Simulation summary

Formula; Space group; Theory; Remark; Result
CdSrCs₂Br₆; P3̄m1, #164; r2SCAN meta-GGA; -; formation energy from the elements -1.87 eV per atom
Ga₄Si₃O₈; P1̄, #2; r2SCAN with independent particles and HSE06's gap; -; "ion-clamped dielectric constant within the independent-particle approximation (IPA) 4.19; difference in optical absorption threshold between polarizations 0.65 eV; theoretical maximum solar cell efficiency for a film 500 nm thick 25.4 %; α at λ = 589 nm 7.22 per μm"
SnCaI₄; Pmm2, #25; rev-vdW-DF2; -; theoretical energy band gap 1.40 eV
Bi₂PoTe₂; P3̄m1, #164; r2SCAN+D4; -; theoretical energy band gap 0.61 eV
K₂SeBr₂Cl₄; I4/m, #87; r2SCAN+rVV10; -; static dielectric constant 7.9
AgRbSe; P4/nmm, #129; r2SCAN meta-GGA; -; net magnetic moment μ 0.00 μB per atom
HfZr2Ga2; P4/mbm; r2SCAN meta-GGA; the magnetic order is undecided; "maximum local magnetic moment 0.26 μ_B; net magnetization 0.13 T; Fermi-level spin polarization magnitude 20 %; E(lowest non-FM order) − E(FM) 2 meV per magnetic atom"
SrBi₂O₆Te; Cmc2₁, #36; HSE06 hybrid DFT; -; theoretical energy band gap 3.68 eV